Computed values

[PBEsol] Au2HgSiSTe2Se [Cm]: mean distance from Se to its 4 nearest neighbours = 2.625 Å, mean distance from Te to its 4 nearest neighbours = 2.702 Å
[TM] trigonal ordered In₀.₅Ga₁.₅NAs [P3m1, trigonal] (remark: doubtful: it includes the strain energy of another functional's geometry): formation energy = 0.01 eV/atom